DFT results

## Sr2In17 [R-3m]
r²SCAN results
In–In nearest-neighbor distance: 2.85 Å
distance between the nearest strontium and indium atoms: 3.54 Å

## Ca3Ir4Ga4 [I-43m]
r²SCAN results
distance between the nearest iridium and gallium atoms: 2.37 Å
distance between the nearest calcium and gallium atoms: 3.13 Å

## LaZn2AsN [Cmcm]
r²SCAN results
distance between the nearest zinc and nitrogen atoms: 1.95 Å
distance between the nearest zinc and arsenic atoms: 2.60 Å
distance between the nearest lanthanum and nitrogen atoms: 2.80 Å

## ErCo3B2 [P6/mmm]
r²SCAN results
distance between the nearest cobalt and boron atoms: 2.06 Å
distance between the nearest erbium and boron atoms: 2.89 Å

## C2H5BrN6PbS [P21/c]
r²SCAN+rVV10 results
distance between the nearest nitrogen and hydrogen atoms: 1.02 Å
distance between the nearest carbon and nitrogen atoms: 1.32 Å
distance between the nearest carbon and sulfur atoms: 1.71 Å
distance between the nearest hydrogen and bromine atoms: 2.42 Å
distance between the nearest lead and nitrogen atoms: 2.43 Å

## NbCuZn11 [C2/m]
r²SCAN results
distance between the nearest copper and zinc atoms: 2.47 Å
Zn–Zn nearest-neighbor distance: 2.48 Å
distance between the nearest niobium and zinc atoms: 2.94 Å

## caesium nitrite (CsNO2) [P3121]
r²SCAN results
distance between the nearest nitrogen and oxygen atoms: 1.26 Å
distance between the nearest cesium and oxygen atoms: 3.09 Å

## Li3ClF2 [Immm]
r²SCAN results
distance between the nearest lithium and fluorine atoms: 1.94 Å
distance between the nearest lithium and chlorine atoms: 2.56 Å